According to r2SCAN ΔSCF on r2SCAN+rVV10 geometries, a surface Hf atom (bonded to 4 F and 4 O; 2.2 Å below the adsorbate-free surface's top heavy atom) beside intact adsorbed trisilylamine on fluorinated monoclinic HfO2(-111), with 18.3 F per nm² (coverage 0.76 per nm²) (remark: its lab check passed, but had no case like this; the surface is metastable, as it has a lower form; a bond of the surface opens; less sure for a transition metal in a compound) has a hafnium 4f7/2 core-electron binding energy shift (ΔCEBE) from the same level in the substrate of 1.00 eV, an initial-state part of BE(Hf 4f7/2) − BE(substrate Hf 4f7/2) of 0.71 eV and a screening component of the substrate-referenced hafnium 4f7/2 binding-energy shift of 0.29 eV.
According to HSE06 ΔSCF on r2SCAN+rVV10 geometries, a Hf atom (bonded to 3 N and 5 C, and to O of the surface) of intact adsorbed HfCp(NMe2)3 on pristine bixbyite-type In2O3(111) (adsorption density 0.56 nm⁻²) (remark: not checked against measurements; at best metastable, as a reacted form is lower; less sure for a transition metal in a compound) has a hafnium 4f7/2 binding energy minus that of hafnium bonded to 3 nitrogen and 5 carbon atoms in gaseous HfCp(NMe2)3 of 1.11 eV.
According to PBEsol ΔSCF on r2SCAN+rVV10 geometries, a Hf atom (bonded to 4 N, and to O of the surface) of intact adsorbed Hf(NEt2)4 on a-Al2O3 (7.2 OH/nm²) (adsorption density 0.45 nm⁻²) (remark: not checked against measurements; one small patch, and a learned potential made the glass; the surface is metastable, as it has a lower form; at best metastable, as a reacted form is lower; less sure for a transition metal in a compound) has a core-level Hf 4f7/2 binding-energy shift (relative to Hf bonded to 4 N in gaseous Hf(NEt2)4) of -0.55 eV.
According to PBEsol ΔSCF on r2SCAN+rVV10 geometries, a Hf atom (in C6H18HfN3; bonded to 3 N, and to S of the surface) of the adsorbed product of the step S-H* + Hf(NMe2)4 → S-Hf(NMe2)3* + HNMe2 on germanium (100) surface (2×1) whose dimers each carry one hydrogen atom and one SH group, with all the groups on the same side of the row (adsorption density 0.78 nm⁻²) (remark: not checked against measurements; the product may have lower forms; less sure for a transition metal in a compound) has a ΔEb(Hf 4f7/2) with respect to Hf with 4 N nearest neighbors in gaseous Hf[N(CH3)2]4 of -0.02 eV.
According to HSE06 ΔSCF on r2SCAN+rVV10 geometries, a Hf atom (in C6H18HfN3; bonded to 3 N, and to As of the surface) of the adsorbed product of the step Hf(NMe2)4 → Hf(NMe2)3* + NMe2* on clean (110)-oriented InAs surface (adsorption density 0.64 nm⁻²) (remark: not checked against measurements; the product may have lower forms; less sure for a transition metal in a compound) has a ΔEb(Hf 4f7/2) with respect to Hf with 4 N nearest neighbors in gaseous Hf[N(CH3)2]4 of -0.08 eV.
At the r2SCAN ΔSCF on r2SCAN+rVV10 geometries level, a Hf atom (bonded to 4 Cl, and to 5 Cu of the surface) of intact adsorbed HfCl4 on bare Cu(100) (coverage 0.99 per nm²) (remark: not checked against measurements; less sure for a transition metal in a compound) shows a XPS chemical shift of Hf 4f7/2 vs. Hf bonded to 4 Cl in HfCl4(g) (adsorbate-free surface work function added) of -3.73 eV, a Hf 4f7/2 binding-energy shift excluding final-state relaxation, with the pre-adsorption surface work function added (reference: Hf bonded to 4 Cl in gas-phase HfCl4) of -0.56 eV and a final-state (FS) term of the Hf 4f7/2 CLS (ref. Hf bound to 4 Cl in HfCl4 gas, adsorbate-free surface WF added) of -3.17 eV.